orthorhombic IrRu3 in Imm2, no. 44; RPA@r2SCAN; energy of mixing from Ru and Ir in the P63/mmc structure: -55.67 meV/atom